Computed values

hexagonal CaH2, electron transport by r2SCAN + SOC (remark: The undoped crystal's own electrons and holes change the coefficient by 10 μV/K or more up to 10¹⁸ per cm³ at 900 K, and the second set's often at heavier doping and lower temperature too. Those values hang on the gap, and on giving electrons and holes the same relaxation time. r2SCAN usually makes a gap too narrow. HSE06 gives these bands a gap of 1.50 eV) → Seebeck coefficient at 600 K and a carrier concentration of 1e+18 cm⁻³ -622 uV/K, Seebeck coefficient at 600 K and a carrier concentration of 1e+19 cm⁻³ -424 uV/K, Seebeck coefficient at 600 K and a carrier concentration of 1e+20 cm⁻³ -232 uV/K, Seebeck coefficient at 600 K and a carrier concentration of 1e+21 cm⁻³ -80 uV/K
rhombohedral Sn3S4 (R-3m), electron transport by r2SCAN + SOC (remark: The undoped crystal's own electrons and holes change the coefficient by 10 μV/K or more up to 10²¹ per cm³ at 300 K, up to 10²¹ at 600 K and up to 10²¹ at 900 K, and the second set's often at heavier doping and lower temperature too. Those values, of which some even have their sign reversed, hang on the overlap, and on giving electrons and holes the same relaxation time. r2SCAN can close a real gap. HSE06 gives these bands no gap) → Seebeck coefficient at 600 K and a carrier concentration of 1e+18 cm⁻³ 10 uV/K, Seebeck coefficient at 600 K and a carrier concentration of 1e+19 cm⁻³ 10 uV/K, Seebeck coefficient at 600 K and a carrier concentration of 1e+20 cm⁻³ 9 uV/K, Seebeck coefficient at 600 K and a carrier concentration of 1e+21 cm⁻³ -6 uV/K